Computed values

When F2Li3MnO8P2V (space group P-1, No. 2) is calculated with r2SCAN+U, the energy separation to the next valence band of the same spin is 0.28 eV.
When F6PuRbTl (space group P-31c, No. 163) is calculated with r²SCAN, the energy separation to the next valence band of the same spin is 0.00 eV and the ΔE to VB top of opposite spin is 1.36 eV.
When H6MnO6Sr2 (space group P2_1/c, No. 14) is calculated with r2SCAN+U, the energy separation to the next valence band of the same spin is 0.56 eV.
We ran r2SCAN+rVV10 on TlMnPuSe3 (space group Cmcm) and found that its energy separation to the next valence band of the same spin is 0.00 eV.
When CuC5NH5Cl3 (space group P-1, No. 2) is calculated with r2SCAN+rVV10, the energy separation to the next valence band of the same spin is 0.14 eV.
When KBa3RuO6 (space group R-3c) is calculated with r²SCAN, the energy separation to the next valence band of the same spin is 0.00 eV.
When Y2MgVO6 (space group C2/m) is calculated with r2SCAN+U, the energy separation to the next valence band of the same spin is 1.43 eV.
We ran r²SCAN on F6PdTi (space group R-3, No. 148) and found that its energy separation to the next valence band of the same spin is 0.02 eV.
We ran r2SCAN+U on CaMnO2Br (space group C2/m) and found that its energy separation to the next valence band of the same spin is 0.45 eV.
When NiO10P2V2 (space group P2_1/c, No. 14) is calculated with r2SCAN+U, the energy separation to the next valence band of the same spin is 0.00 eV.
We ran r2SCAN+U+rVV10 on Br4H2Mn (space group P-1, No. 2) and found that its energy separation to the next valence band of the same spin is 0.60 eV.
We ran r2SCAN+U on Ba2F11V2Y (space group P3_2, No. 145) and found that its energy separation to the next valence band of the same spin is 0.02 eV and its ΔE to VB top of opposite spin is 0.00 eV.
When BiMnO(AsO4) (space group P-1) is calculated with r2SCAN+U, the energy separation to the next valence band of the same spin is 0.29 eV.
We ran r2SCAN+U on CuO24P6Ti3V2 (space group P1, No. 1) and found that its energy separation to the next valence band of the same spin is 0.03 eV and its ΔE to VB top of opposite spin is 1.12 eV.
We ran r2SCAN+rVV10 on Cl8Li2PbRu (space group P-1, No. 2) and found that its energy separation to the next valence band of the same spin is 0.30 eV.
We ran r2SCAN+U+rVV10 on CaMn(HAsO4)2·2H2O (space group P-1, No. 2) and found that its energy separation to the next valence band of the same spin is 0.02 eV.
We ran r2SCAN+rVV10 on PbNpO2(TeO3)2 (space group C2/m) and found that its energy separation to the next valence band of the same spin is 0.28 eV.
When BaSrCu4V4O16 (space group I-42d) is calculated with r²SCAN, the energy separation to the next valence band of the same spin is 0.00 eV.
When AsCdNi2O6 (space group P1, No. 1) is calculated with r2SCAN+U, the energy separation to the next valence band of the same spin is 0.36 eV.
When CrS6Tl3Y2 (space group C2/m, No. 12) is calculated with r²SCAN, the energy separation to the next valence band of the same spin is 0.85 eV.
We ran r²SCAN on Cu2O6PbTe (space group P1, No. 1) and found that its energy separation to the next valence band of the same spin is 0.04 eV.
When Tl3CuMn2Cl8 (space group P-3m1) is calculated with r2SCAN+U+rVV10, the energy separation to the next valence band of the same spin is 0.02 eV.
When Al2NiO6Te (space group C2/c, No. 15) is calculated with r2SCAN+U, the energy separation to the next valence band of the same spin is 0.00 eV.
When Cl6Cs2PuRb (space group P2_1/c, No. 14) is calculated with r2SCAN+rVV10, the energy separation to the next valence band of the same spin is 0.00 eV and the ΔE to VB top of opposite spin is 2.71 eV.
We ran r2SCAN+rVV10 on NaCmPo2 (space group R-3m, No. 166) and found that its energy separation to the next valence band of the same spin is 0.01 eV.
When RbPbMnBr5 (space group C2/c) is calculated with r2SCAN+U+rVV10, the energy separation to the next valence band of the same spin is 0.24 eV.
We ran r²SCAN on Na2CdPuS4 (space group P2/m) and found that its energy separation to the next valence band of the same spin is 0.06 eV.
When Ce2Fe2O5S2 (space group I4/mmm, No. 139) is calculated with r²SCAN, the energy separation to the next valence band of the same spin is 0.00 eV.
When MgInCrO4 (space group P4122) is calculated with r2SCAN+U, the energy separation to the next valence band of the same spin is 0.00 eV.
When F6Mn4O (space group P4_2/nmc, No. 137) is calculated with r2SCAN+U, the energy separation to the next valence band of the same spin is 0.05 eV.
When CaCuO2 (space group P21/m) is calculated with r²SCAN, the energy separation to the next valence band of the same spin is 0.05 eV.
We ran r2SCAN+U+rVV10 on Cl3CrFRb2 (space group Immm, No. 71) and found that its energy separation to the next valence band of the same spin is 1.27 eV.